r2SCAN meta-GGA run on Cr3TiS6 (P-31c) finished: modulus of rigidity (G) = 53 GPa, Young modulus = 128 GPa
r2SCAN meta-GGA run on Ti4Ge3Sb5 (P-42m) finished: K_0 = 102 GPa
r2SCAN meta-GGA run on Cu2In3 (P-3m1) (remark: −0.38 eV on another face) finished: E_ads of NH3 (r2SCAN) = -0.66 eV
r2SCAN meta-GGA run on Os2Ga5Si (100) surface (Pnnm) finished: E_surf = 1.1 J/m^2
r2SCAN meta-GGA run on ZrGe2 (Cmcm) finished: K_0 = 117 GPa
the study of doping limits (r²SCAN, against HSE06's band edges) run on CsRbP2S6 (Pmmn) finished: n-type doping limit below the conduction band minimum = 0.49 eV
GW (G0W0 from r²SCAN) run on Ga6Te5Se (Cmc21), start: r²SCAN finished: theoretical electronic band gap = 1.5 eV
r2SCAN meta-GGA run on MnFe6Si (210) surface (Pm-3) finished: E_surf = 2.1 J/m^2